Zr3CuPd3Si2 in P-62m by PBE => DOS within ~0.4 eV of EF 0.533 states/eV per atom
HfZrN2 in P-6m2 by r2SCAN => DOS within ~0.4 eV of EF 0.242 states/eV per atom